In experiments on MnMoO4 (C2/m), the refractive index is 2.11 (mean index, strongly birefringent). At the HSE06, on the structure from r2SCAN+U+rVV10, of the electrons alone, at long wavelengths level, α-MnMoO4 [C2/m] shows a refr. index of 1.928 and a double refraction of 0.093.